First-principles data

rhombohedral Co₂NiAl₄ (space group R3m, no. 160), (112̄0)-oriented surface, slab thickness = 5.4 Å
functional: HSE06
calculated band gap: 0.00 eV

BaMnPF (space group P4/nmm), (100) surface, 3.9 Å film
functional: LDA
net moment: 0.81 μB per atom

trigonal CaBi₂O₆ (space group P3̄1m, no. 162)
functional: MACE-MPA-0 (machine-learned potential)
volume: 15.4 Å³ per atom

tetragonal TiNi₅Si (space group P4/mmm, no. 123)
functional: r2SCAN
lattice constant a: 3.624 Å
lattice constant c: 6.240 Å

tetragonal AlBN₂ (space group P4̄m2, no. 115), neutral N vacancy defect (v_N) (next to 4 B), simulation box of 32 atoms
functional: DD-r²SCANH
remark: doubtful
net spin moment of the cell: 0.250 μB
largest spin moment on one atom: 0.029 μB

monoclinic Mo₃Re₂S₁₀ (space group Cm, no. 8), freestanding sheet, 1-layer slab
functional: rVV10
energy of formation: -0.64 eV per atom

orthorhombic KCO₂H (space group Cmcm, no. 63), (100)-oriented surface, slab thickness = 11.7 Å
functional: r2SCAN
electron affinity: 2.35 eV

cubic ZrPtIn (space group F4̄3m, no. 216), (110)-oriented surface, slab thickness = 4.5 Å
functional: HSE06
calculated band gap: 0.00 eV